DFT results

## Ta6MoC7 [C2/m], Hf substituting for Ta (site 1 of 3), 1 in 18
HSE06 results
remark: doubtful: the cell isn't fully relaxed
substitution energy: -0.74 eV

## Cu₄HfIr [F4̄3m], cobalt substitutional on iridium (Co_Ir), 1 in 4
HSE06 results
substitution energy: 0.58 eV

## Ga6N3P2As [C222], S substituting for P, 1 in 4
HSE06 results
remark: doubtful: it includes the strain energy of another functional's geometry
substitution energy: 0.45 eV

## CdHg₄Te₇Zn₂ [Imm2], selenium substitutional on tellurium (Se_Te) (site 3 of 7), 1 in 14
HSE06 results
remark: doubtful: it includes the strain energy of another functional's geometry
substitution energy: -0.17 eV

## ZrTi4N2 [R-3m], W substituting for Ti (site 2 of 2), 1 in 16
r²SCAN results
substitution energy: 1.79 eV

## Co₄Hf₂ScSi₄ [C2/m], zirconium substitutional on hafnium (Zr_Hf), 1 in 6
GGA-PBEsol results
substitution energy: -0.02 eV

## beta-MoB2 [R-3m], Sn substituting for Mo, 1 in 8
r2SCAN+SOC results
remark: doubtful: it includes the strain energy of another functional's geometry
substitution energy: 5.37 eV

## CaO₅V₂ [Pmmn], iridium substitutional on vanadium (Ir_V), 1 in 8
r²SCAN results
remark: doubtful: it includes the strain energy of another functional's geometry
substitution energy: 7.68 eV

## Hf₂PtS₆ [P3̄m1], iodine substitutional on sulfur (I_S) (site 3 of 3), 1 in 24
optB86b-vdW results
remark: doubtful: it includes the strain energy of another functional's geometry
substitution energy: 0.88 eV

## AgAlO₂ (silver aluminate) [P6₃/mmc], selenium substitutional on oxygen (Se_O), 1 in 16
SevenNet-0 (machine-learned potential) results
substitution energy: 4.15 eV

## AgGaSc₂ [Fm3̄m], lead substitutional on gallium (Pb_Ga), 1 in 8
r²SCAN results
substitution energy: 0.43 eV

## B3Si [Imma], O substituting for B (site 2 of 4), 1 in 48
GGA-PBEsol results
remark: doubtful: the cell isn't fully relaxed
substitution energy: 1.07 eV

## Bi2Sb2STe5 [P-1], Sn substituting for Sb, 1 in 6
rev-vdW-DF2 results
remark: doubtful: it includes the strain energy of another functional's geometry
substitution energy: -0.12 eV

## MgTaTi [P4/nmm], molybdenum substitutional on tantalum (Mo_Ta), 1 in 8
r2SCAN+SOC results
remark: doubtful: it includes the strain energy of another functional's geometry
substitution energy: -0.36 eV

## Ba₃Nb₂O₉Sr [P3̄m1], hydrogen substitutional on oxygen (H_O) (6-fold site), 1 in 18
mBEEF results
remark: doubtful: it includes the strain energy of another functional's geometry
substitution energy: 5.27 eV

## Ge₁₁Sn [R3], indium substitutional on tin (In_Sn), 1 in 4
HSE06 results
substitution energy: 0.51 eV

## Ni3Sn-type InTi₃, cadmium substitutional on titanium (Cd_Ti), 1 in 18
r2SCAN+SOC results
substitution energy: 0.53 eV

## C₃Hf₅N₄Zr₂ [Cm], selenium substitutional on nitrogen (Se_N) (site 3 of 4), 1 in 12
GGA-PBEsol results
substitution energy: 3.69 eV

## chalcopyrite AgGaS2 [I-42d], Na substituting for Ga, 1 in 10
HSE06 results
remark: doubtful: it includes the strain energy of another functional's geometry
substitution energy: 3.09 eV

## Ag₅Al₇ [P2/m], silicon substitutional on aluminum (Si_Al) (next to 7 Ag and 5 Al), 1 in 14
HSE06 results
substitution energy: 0.72 eV

## Ag₂BiO₃ [Pnn2], mercury substitutional on silver (Hg_Ag) (3-fold site), 1 in 8
SOGGA results
remark: doubtful: it includes the strain energy of another functional's geometry
substitution energy: 0.00 eV

## Ta2Ru [P-3m1], Au substituting for Ru, 1 in 12
PET-OMat-S (machine-learned potential) results
substitution energy: 1.50 eV

## Ti5Pd [Cmmm], V substituting for Ti (site 2 of 3), 1 in 20
SOGGA results
remark: doubtful: it includes the strain energy of another functional's geometry
substitution energy: 0.18 eV

## Bi₂O₅Sr₂ [Pnma], silicon substitutional on bismuth (Si_Bi) (site 2 of 2), 1 in 8
SevenNet-l3i5 (machine-learned potential) results
substitution energy: -3.35 eV

## Al₅Ni₃PtRu [P4mm], iron substitutional on aluminum (Fe_Al) (site 2 of 5), 1 in 20
r2SCAN+rVV10 results
remark: doubtful: it includes the strain energy of another functional's geometry
substitution energy: 1.35 eV

## beta-AuTi₃ [Pm3̄n], zinc substitutional on titanium (Zn_Ti), 1 in 24
PET-OMAD-S (machine-learned potential) results
substitution energy: 0.57 eV

## BiSeO3Cl [P212121], Al substituting for Se, 1 in 4
r²SCAN results
substitution energy: -2.50 eV

## Hf₂Si (dihafnium silicide) [I4/mcm], tantalum substitutional on hafnium (Ta_Hf), 1 in 16
PET-MAD-S 1.6 (machine-learned potential) results
substitution energy: 0.27 eV

## Ba3ScHf2O9 [P-3m1], Zr substituting for Hf, 1 in 4
HSE06 results
substitution energy: 0.19 eV

## AuHfIn [F4̄3m], silver substitutional on gold (Ag_Au), 1 in 16
r²SCAN results
substitution energy: 1.47 eV

## GeSi₂Sn [P1], antimony substitutional on tin (Sb_Sn) (next to 4 Si), 1 in 8
r²SCAN results
remark: doubtful: it includes the strain energy of another functional's geometry
substitution energy: 0.34 eV

## Bi3Se4 [R-3m], P substituting for Se (6-fold site), 1 in 16
PBEsol+D3(BJ) results
remark: doubtful: it includes the strain energy of another functional's geometry
substitution energy: 0.46 eV